{"compound": "monoclinic Y2NiSn2", "space_group": "C2/m, no. 12", "method": "r2SCAN meta-GGA", "bulk elastic modulus [GPa]": 84}
{"compound": "triclinic ZnS2O7", "space_group": "P-1, no. 2", "method": "r2SCAN meta-GGA", "bulk elastic modulus [GPa]": 33}
{"compound": "tetragonal Sc3AgAl2", "space_group": "P4/mmm, no. 123", "method": "r2SCAN meta-GGA", "bulk elastic modulus [GPa]": 83}
{"compound": "cubic Eu3Sb5O12", "space_group": "I-43m, no. 217", "method": "r2SCAN meta-GGA", "bulk elastic modulus [GPa]": 65}
{"compound": "tetragonal TiNb14V", "space_group": "P4/mmm, no. 123", "method": "r2SCAN meta-GGA", "bulk elastic modulus [GPa]": 166}
{"compound": "monoclinic LaAlTe3", "space_group": "C2/m, no. 12", "method": "r²SCAN+rVV10", "bulk elastic modulus [GPa]": 43}
{"compound": "rhombohedral K2PbBe2F8", "space_group": "R-3m, no. 166", "method": "r2SCAN meta-GGA", "bulk elastic modulus [GPa]": 50}
{"compound": "monoclinic NiFeV4O12", "space_group": "C2, no. 5", "method": "r²SCAN+U", "bulk elastic modulus [GPa]": 67}
{"compound": "orthorhombic V3AlB4", "space_group": "Pmmm, no. 47", "method": "r2SCAN meta-GGA", "bulk elastic modulus [GPa]": 233}
{"compound": "orthorhombic Pd4Si", "space_group": "Fdd2, no. 43", "method": "r2SCAN meta-GGA", "bulk elastic modulus [GPa]": 157, "expt.": "Pd4Si (amorphous): bulk modulus 182 GPa (293 K)"}
{"compound": "tetragonal Ba2In5Al3", "space_group": "P-4m2, no. 115", "method": "r2SCAN meta-GGA", "bulk elastic modulus [GPa]": 46}
{"compound": "triclinic C8H10N2OS", "space_group": "P-1, no. 2", "method": "r²SCAN+rVV10", "bulk elastic modulus [GPa]": 15}
{"compound": "triclinic C6H15BaO13P3", "space_group": "P-1, no. 2", "method": "r²SCAN+rVV10", "bulk elastic modulus [GPa]": 29}
{"compound": "Pd2In2Sn", "space_group": "Pmmn", "method": "r2SCAN meta-GGA", "bulk elastic modulus [GPa]": 100}
{"compound": "tetragonal Ni6IrPt", "space_group": "P4/mmm, no. 123", "method": "r2SCAN meta-GGA", "bulk elastic modulus [GPa]": 230}
{"compound": "hexagonal Sr3Ga4Al2", "space_group": "P-6m2, no. 187", "method": "r2SCAN meta-GGA", "bulk elastic modulus [GPa]": 46}